[transition-state theory on rev-vdW-DF2//r2SCAN+rVV10] (101) face of α-cristobalite (SiO2) bearing 4.9 single silanols (≡Si–OH) per square nanometre, reaction O-SnBr3* + NH3 → O-SnBr2(NH2)* + HBr (co-reactant's ligand exchange; following O-H* + SnBr4 → O-SnBr3* + HBr; the grafted Sn is bonded to one O of the surface), cell area 1.63 nm² (remark: r2SCAN+rVV10 missed its lab check on barriers; the products lie above the transition state): log10 of the rate constant (s⁻¹) for reaction from the adsorbed state at 400 °C = 3.7
[transition-state theory on HSE06-D3(BJ)//r2SCAN+rVV10] β-Si3N4(10-10) with 4.5 × 10¹⁴ NH2/cm² and 4.5 × 10¹⁴ NH/cm², etch step (*N)Si(OH)3 + H2O(g) + H2O(g) → *NH + H2O(g) + Si(OH)4(g) (H2O breaking the last Si-N back bond, with a second H2O as the proton's relay; once the site has reacted with 2 H2O; the site also has a dative bond to *NH2), cell area 1.32 nm² (remark: r2SCAN+rVV10 missed its lab check on barriers; a barrierless path may exist; a higher saddle may lie on the way; a lower path may exist): log10 of the rate constant in s⁻¹ for reaction from the adsorbed state at 25 °C = -7.8, log10 of the rate constant in s⁻¹ for reaction from the adsorbed state at 250 °C = 0.9, log10 of the rate constant in s⁻¹ for reaction from the adsorbed state at 600 °C = 5.4